First-principles data

CuAl2 (space group I4/mcm, #140), Ga impurity, rich limits from the elemental reference phases or the onset of spontaneous vacancy formation, neglecting secondary compound phases / DFT-r2SCAN (remark: this method missed its lab check; this route is in doubt) / equilibrium activation energy of diffusion by Al vacancies, from its most stable site (Cu-rich): 1.66 eV / equilibrium activation energy of diffusion by Al vacancies, from its most stable site (Al-rich): 1.90 eV
TiAl3 (space group I4/mmm, #139), Cu impurity, rich limits from the elemental reference phases or the onset of spontaneous vacancy formation, neglecting secondary compound phases / DFT-r2SCAN (remark: this method missed its lab check; this route is in doubt) / equilibrium activation energy of diffusion by Al vacancies, from its most stable site (Ti-rich): 3.12 eV / equilibrium activation energy of diffusion by Al vacancies, from its most stable site (Al-rich): 4.07 eV
Al3Sc (space group Pm-3m, #221), Mo impurity, rich limits from the elemental reference phases or the onset of spontaneous vacancy formation, neglecting secondary compound phases / DFT-r2SCAN (remark: this method missed its lab check) / equilibrium activation energy of diffusion by Al vacancies, from its most stable site (Al-rich): 4.58 eV / equilibrium activation energy of diffusion by Al vacancies, from its most stable site (Sc-rich): 2.77 eV